Calculated properties

| Crystal | System | Theory | Remark | r_min at 300 eV [Å] | r_min at 1000 eV [Å] | r_min at 3000 eV [Å] |
|---|---|---|---|---|---|---|
| isolated neutral Ni–Tl atom pair | lowest electronic state found, head-on collision, by centre-of-mass energy | scalar-relativistic LDA | not checked against measurements | 0.893 | 0.663 | 0.4877 |